Calculated properties

| compound | system | functional | magnetic moment within the TiO's atomic spheres (at 9.22 fs) [μB] | magnetic moment within the TiO's atomic spheres (at 19.4 fs) [μB] | magnetic moment within the TiO's atomic spheres (at 30.78 fs) [μB] | magnetic moment within the TiO's atomic spheres (at 44.48 fs) [μB] | magnetic moment within the TiO's atomic spheres (at 60.38 fs) [μB] | magnetic moment within the TiO's atomic spheres (at 82.83 fs) [μB] |
|---|---|---|---|---|---|---|---|---|
| initially bare TiN(100), then modified (N replaced by O: 1.4 per nm²) | recoil ejection of TiO from the surface, kick along the outward normal to the group TiO as a whole with ligands that it shared with its neighbours, which has 4 Ti-N and 4 O-Ti bonds to the surface and whose Ti lies 0.20 Å below the highest atom, 0.71 nm² cell at 0 K, one trajectory after a recoil of 11.17 eV | r2SCAN molecular dynamics | 0.74 | 1.07 | 1.36 | 1.21 | 1.20 | 1.38 |